First-principles data

With optB88-vdW//rev-vdW-DF2, we obtain for the reaction cyclo[C(CH2CH3)CH2CHCHCHCH]* → PhEt* + H* on Ru(0001) (PhEt: ethylbenzene) (remark: the same calculation in rev-vdW-DF2 missed its lab check) an Ea from the adsorbed reactant of 0.51 eV. With RPBE//rev-vdW-DF2, we obtain for the reaction SiH* → H* + Si* on Mo(111) an Ea from the adsorbed reactant of 0.16 eV.